Calculated properties

| Compound | Space group | System | Method | Remark | Result |
|---|---|---|---|---|---|
| SiBiTe<sub>3</sub> | - | nanosheet | r2SCAN+D4 | - | electron affinity 3.78 eV |
| Ca<sub>2</sub>Zn<sub>3</sub>Ge | Pmc2<sub>1</sub> | (110)-oriented surface, film 7.6 angstroms in thickness | HSE06 | doubtful: it includes the strain energy of another functional's geometry | surface energy γ 1.10 J m⁻² |
| IrRhZn<sub>4</sub>Si<sub>2</sub> | P-6m2 | (11-20)-oriented surface, film 10.1 angstroms in thickness | LDA | doubtful: the cell's symmetry or starting geometry may have kept it from a lower structure | work function 4.79 eV |
| ZrZnInAl | Pmmm | neutral In vacancy, 32 atoms per supercell, pure elements as reference | HSE06 | doubtful: it includes the strain energy of another functional's geometry | formation energy E<sub>f</sub> 1.50 eV |